Simulation summary

| compound | space group | method | result |
|---|---|---|---|
| Rb2Se2O7 | P1 | DFT (r2SCAN) | compression modulus 16 GPa |
| Na3SrCrW2ReO12 | P1 | r2SCAN+U | magnetization M 0.00 Bohr magnetons per atom |